{"compound": "B adsorbed on Si-terminated ZrSi2(021)", "system": "c < a < b axes, B loading 1.6 atoms/nm², energetically preferred site", "method": "rev-vdW-DF2", "height of B above the clean surface's top atoms [Å]": 0.22, "distance from B to the nearest Si [Å]": 1.90, "distance from B to the nearest Zr [Å]": 2.43, "Bader charge of B [e]": -1.65}
{"compound": "subsurface interstitial B under the Al-terminated Al3Ti(110) surface", "system": "1.4 B atoms/nm², most stable site 2.15 to 5 Å deep", "method": "rev-vdW-DF2", "height of B above the clean surface's top atoms [Å]": -3.96, "distance from B to the nearest Al [Å]": 2.12, "Bader charge of B [e]": -3.00}